Crystal & Space group & System & Theory & Remark & Result \\
\hline
Si0.4N0.4O0.2 glass & - & Ni_i center & HSE06 hybrid DFT & this method missed its lab check in oxides; a learned potential made the glass; often inside a band & trap level σ over sites (vertical transition +1 → +2, energies from E_v) 0.34 eV \\
tetragonal SrO2 & No. 139 & n-type conduction & HSE06 + spin-orbit coupling & - & thermopower at 300 K for a doping level of 1e+18 cm⁻³ -445 uV/K; thermopower at 300 K for a doping level of 1e+19 cm⁻³ -251 uV/K; thermopower at 300 K for a doping level of 1e+20 cm⁻³ -90 uV/K \\
orthorhombic Ba2Ge & No. 62 & - & HSE06 + spin-orbit coupling & - & thermoelectric power of the undoped crystal parallel to the b axis at 900 K 5 uV/K \\
hexagonal NiCaAs & No. 194 & - & r2SCAN + spin-orbit coupling & - & orbital contribution to the As magnetic moment with spins oriented along the c axis 0.000 μ_B; As orbital magnetic moment (spin quantization axis along a) 0.003 μ_B \\
cubic SrTiO3 & Pm-3m & Cr on Sr's site, in the growth that favours it most & r2SCAN with HSE06 band edges & The perfect crystal gains by a distortion that a defect or a carrier set off in another calculation, so it is probably unstable at 0 K, and these numbers are for the undistorted form & formation energy ΔE_f with the Fermi level at the center of the bandgap 0.06 eV \\
orthorhombic GaBiSe3 & No. 40 & - & r2SCAN + spin-orbit coupling & The undoped crystal's own electrons and holes change the coefficient by 10 μV/K or more up to 10¹⁸ per cm³ at 900 K, and the second set's often at heavier doping and lower temperature too. Those values hang on the gap, and on giving electrons and holes the same relaxation time. r2SCAN usually makes a gap too narrow. HSE06 gives these bands a gap of 1.48 eV & Seebeck coefficient S_a of the undoped material at 600 K -146 uV/K \\
Sr2CoN & P4/mmm & - & r2SCAN + spin-orbit coupling & - & magnetocrystalline anisotropy coefficient 0.12 MJ/m³; magnetocrystalline energy 0.074 meV per magnetic atom \\
tetragonal AgPt3Ni2 & No. 123 & - & r2SCAN + spin-orbit coupling & - & magnetocrystalline anisotropy coefficient -5.10 MJ/m³; magnetocrystalline energy -1.4 meV per magnetic atom \\